crystal, system, method, result
tantalum incorporated on the molybdenum sublattice at the [1-10]-axis (112) symmetric tilt grain boundary of C11b-phase MoSi2, solute coverage 2.44 atoms/nm², DFT (r2SCAN), shortest tantalum-silicon distance 2.61 Å; QTAIM (Bader) atomic charge of the Ta solute 1.02 e; dilation normal to the GB plane relative to the clean GB 0.05 Å
Ta on the Si sublattice at the (011) twin in C54 TiSi2, "0.88 at./nm² of solute, a < b < c", DFT (r2SCAN), shortest tantalum-silicon distance 2.50 Å; shortest tantalum-titanium distance 2.60 Å; QTAIM (Bader) atomic charge of the Ta solute 0.39 e; dilation normal to the GB plane relative to the clean GB 0.06 Å